Simulation summary

Task: estimate the DFT (r2SCAN) result for K₃NdO₆Sb₂ (P3̄m1).
Answer: density 4.24 g/cc and decomposition energy ΔEd (compound minus competing phases) -44 meV per atom